## InGaZnO$_4$ (amorphous), Zn atom (bonded to 4 O; 3.84 Å from the defect) at an O vacancy holding one H (charge -1; as H on metal; the missing O was bonded to 1 In and 2 Zn; nearest metals Zn at 1.9 Å, In at 2.2 Å, Zn at 2.4 Å, Ga at 3.0 Å and Zn at 3.5 Å)
DFT-r2SCAN results
remark: not checked against measurements; a learned potential made the glass; metals trap two of the electrons, and in HSE06 such forms are almost never as stable as charge +1; without the cell's charged background, about 0.2 eV higher per unit of positive charge; with the core hole its sign may differ
Zn 1s binding energy shift in the initial-state approximation, relative to the Zn mean in the pristine film: 0.14 eV
initial-state contribution to the Zn 1s binding energy shift, referenced to the same atom with no defect present: 0.08 eV